Calculated properties

1. PdBr₂F (Immm): HSE06+D3 formation enthalpy -0.6 eV per atom
2. YbAgS₂ (ytterbium silver sulfide) (I4₁/amd): r²SCAN+rVV10 formation enthalpy -1.4 eV per atom